Mg2CoNpO6 [R3] was studied in r2SCAN+U, where its volume equals 11.4 Å³/atom.

RbK2Br3 [Immm] was studied in r2SCAN+rVV10, where its volume equals 36.7 Å³/atom.